1. La<sub>5</sub>Ge<sub>2</sub>Sb (space group #69): r2SCAN+rVV10 average DOS within approximately ±0.4 eV of the Fermi level 1.091 states/eV per atom
2. Ca<sub>2</sub>MgZn<sub>4</sub>Ge<sub>3</sub> (space group #115), substitutional indium on the magnesium site (In<sub>Mg</sub>), 1 in 4: HSE06 average DOS within approximately ±0.4 eV of the Fermi level 0.169 states/eV per atom
3. Y<sub>8</sub>P<sub>3</sub>Se<sub>4</sub>S (space group #166), neutral native phosphorus interstitial (P<sub>i</sub>), 32-atom cell: HSE12s average DOS within approximately ±0.4 eV of the Fermi level 0.233 states/eV per atom
4. CoPdNi<sub>2</sub>Si<sub>4</sub> (space group #6), substitutional platinum on the nickel site (Pt<sub>Ni</sub>) (6-fold site), 12.5% Pt: mBEEF average DOS within approximately ±0.4 eV of the Fermi level 0.259 states/eV per atom
5. inverse trirutile Cr2WO6 (space group P42/mnm): AM05 (remark: not the ground state) average DOS within approximately ±0.4 eV of the Fermi level 0.212 states/eV per atom, spin polarisation in the vicinity of the Fermi level 88.83 %, maximum local spin moment 2.680 μB [lab value: ordered moment = 2.1 μB (tetragonal, for Cr, neutron diffraction)]
6. TiCuAl (space group I4mm): MS-PBEl average DOS within approximately ±0.4 eV of the Fermi level 0.664 states/eV per atom
7. ZrTi<sub>6</sub>Sb<sub>6</sub> (space group #191), substitutional magnesium on the titanium site (Mg<sub>Ti</sub>), 1 in 12: HISS average DOS within approximately ±0.4 eV of the Fermi level 0.316 states/eV per atom
8. A15 Ti<sub>3</sub>Au, substitutional tantalum on the titanium site (Ta<sub>Ti</sub>), 1 in 24: r2SCAN+rVV10 average DOS within approximately ±0.4 eV of the Fermi level 0.934 states/eV per atom
9. CaZnIn (space group #157): LDA average DOS within approximately ±0.4 eV of the Fermi level 0.584 states/eV per atom
10. Nb<sub>2</sub>Pt<sub>2</sub>Ag<sub>3</sub>Pd<sub>5</sub> (space group #8): PBEsol average DOS within approximately ±0.4 eV of the Fermi level 0.481 states/eV per atom, arithmetic mean of the Voigt and Reuss shear moduli 79.23 GPa, Young's modulus (Voigt–Reuss–Hill average) 209.5 GPa, max. Γ phonon freq. (computed cell) 212.9 cm^-1, excess enthalpy over a mechanical mixture of Cmmm NbPtPd<sub>4</sub> and Cmmm NbPtAg<sub>4</sub> -42.00 meV per atom, ν<sub>VRH</sub> 0.322
11. WPt9Cu2 (space group P4/mmm), neutral Cu-on-Pt antisite (site 3 of 4), 48-atom cell: BEEF-vdW average DOS within approximately ±0.4 eV of the Fermi level 0.899 states/eV per atom
12. Sc3RuPt2 (space group P4/mmm), neutral Pt vacancy, 24-atom cell: HSE06 average DOS within approximately ±0.4 eV of the Fermi level 0.402 states/eV per atom